Crystal & System & Method & Remark & log10 of the equilibrium site occupancy (fraction of sites) by the intact molecule at 250 °C, neglecting reactions \\
\hline
methylated amorphous SiO2 (a model of SiOCH), with 2.8 Si-CH3 and 1.4 OH per nm² & H2 adsorbed on a full inhibitor layer of butyl(dimethylamino)dimethylsilane (bound by SiMe2(nBu)(NMe2) + H* → SiC6H15* + C2H7N; 0.7 per nm²), 1.45 nm² cell, gas at 10 Pa & transition-state theory on HSE06-D3(BJ)//r2SCAN+rVV10 & r2SCAN+rVV10 missed its lab check on layers' densities and losses; one patch of a glass that a learned potential made; the slab may have a lower form & -5.8 \\
bare tungsten(110) & SiH3(NSi2H6) adsorbed on a full inhibitor layer of (dimethylamino)trimethylsilane (bound by SiMe3(NMe2) → SiC5H14N* + ½ H2; 2.0 per nm²), 1.48 nm² cell, gas at 10 Pa & transition-state theory on r2SCAN+rVV10 & not checked against measurements; the inhibitors move aside, over an unknown barrier; with estimated vibrations & 0.0 \\
amorphous Si3N4 with 4.3 NH2 and 4.3 NH per nm² & dicarbonyl(cyclopentadienyl)(ethyl)ruthenium adsorbed on a full inhibitor layer of acetic acid (bound by AcOH + NH2* → C2H3O2* + NH3; 4.3 per nm²), 1.16 nm² cell, gas at 10 Pa & transition-state theory on r2SCAN+rVV10 & not checked against measurements; one patch of a glass that a learned potential made; the slab has a lower form; with estimated vibrations & -6.8 \\
bare ruthenium(0001) & dichlorobis(cyclopentadienyl)hafnium adsorbed on a full inhibitor layer of butanethiol (bound by BuSH → C4H9S* + ½ H2; 5.7 per nm²), 1.57 nm² cell, gas at 10 Pa & transition-state theory on r2SCAN+rVV10 & not checked against measurements; with estimated vibrations & -9.2 \\